compound  case  method  remark  result
Si(111) slab with every first-layer Si singly terminated by H  -  PBEsol ΔSCF on r²SCAN+rVV10 geometries  -  core-level Si 2p3/2 binding energy (interior line, about 4 Å deep, from the vacuum level, calibrated to one measured line) 104.13 eV
dehydrated a-SiO₂ (strained, exposed Si sites, 1.4 free OH nm⁻²)  surface Si atom (bonded to 4 O, and to O of the adsorbate; 1.0 Å below the adsorbate-free surface's top heavy atom) beside intact adsorbed H2O2, θ = 0.69 nm⁻²  HSE06 ΔSCF on r²SCAN+rVV10 geometries  its lab check passed, but had no case like this; one small patch, and a learned potential made the glass; the surface is metastable, as it has a lower form  core-level Si 2p3/2 binding energy (from the vacuum level of the adsorbate-free surface, calibrated to one measured line) 109.56 eV; core-level Si 2p3/2 binding-energy shift (relative to the substrate's own line) 0.71 eV